Calculated properties

| crystal | case | theory | remark | result |
|---|---|---|---|---|
| mono-H-terminated Si(100)-(2×1) (one H bonded to each dimer atom) | etch step (*Si)2(*SiH)SiH + H2O(g) → (*Si)2(*SiH)Si(OH) + H2(g) (H2O replacing H), cell area 1.18 nm² | transition-state theory on ωB97M-V//r²SCAN+rVV10 | r2SCAN+rVV10 missed its lab check on barriers | log10 of the rate of passing over the activation barrier in s⁻¹ per available site, gas reactant at 1 Torr, 25 °C -22.3; log10 of the rate of passing over the activation barrier in s⁻¹ per available site, gas reactant at 1 Torr, 250 °C -11.5; log10 of the rate of passing over the activation barrier in s⁻¹ per available site, gas reactant at 1 Torr, 600 °C -5.6; log10 k_ads→TS (s⁻¹) at 25 °C, adsorbed state as reactant -16.8; log10 k_ads→TS (s⁻¹) at 250 °C, adsorbed state as reactant -4.7 |
| hydroxylated α-cristobalite SiO2(101) (4.9 OH/nm², single silanols) | etch step (*O)GeF3 + HCl(g) → *OH + GeClF3(g) (HCl breaking the last Ge-O back bond; once the site has reacted with 2 HF; Ge in place of the reacting Si atom; the site also has a dative bond to *OH), in-plane cell area of 1.63 nm² | transition-state theory on rev-vdW-DF2//r²SCAN+rVV10 | r2SCAN+rVV10 missed its lab check on barriers | log₁₀[r(1 Torr, 25 °C)/s⁻¹] for reaction from the gas phase (r per free site) -6.7; log₁₀[r(1 Torr, 250 °C)/s⁻¹] for reaction from the gas phase (r per free site) -2.7; log₁₀[r(1 Torr, 600 °C)/s⁻¹] for reaction from the gas phase (r per free site) -0.5; log10 of the elementary-step rate constant in s⁻¹ from the adsorbed state at T = 25 °C -2.5; log10 of the elementary-step rate constant in s⁻¹ from the adsorbed state at T = 250 °C 3.7; log10 of the elementary-step rate constant in s⁻¹ from the adsorbed state at T = 600 °C 7.0 |
| (100)-oriented Si0.5Ge0.5 with a 2×1 surface whose dimer atoms each carry one H | etch step (*GeH)(*Si)2SiH + H2O(g) → (*GeH)(*Si)SiH(OH) + *SiH (H2O breaking the Si-Si back bond), 1.22 nm² surface cell, reaction at Si breaking its 2.36 Å bond, initial-state bond distances 1.49 Å (H), 2.35 Å (Si), 2.36 Å (Si) and 2.46 Å (Ge) | transition-state theory on HSE06-D3(BJ)//r²SCAN+rVV10 | r2SCAN+rVV10 missed its lab check on barriers; one random arrangement of the alloy | log₁₀[r(1 Torr, 25 °C)/s⁻¹] for reaction from the gas phase (r per free site) -19.7; log₁₀[r(1 Torr, 250 °C)/s⁻¹] for reaction from the gas phase (r per free site) -10.2; log₁₀[r(1 Torr, 600 °C)/s⁻¹] for reaction from the gas phase (r per free site) -5.1; log10 of the elementary-step rate constant in s⁻¹ from the adsorbed state at T = 25 °C -14.1; log10 of the elementary-step rate constant in s⁻¹ from the adsorbed state at T = 250 °C -3.6 |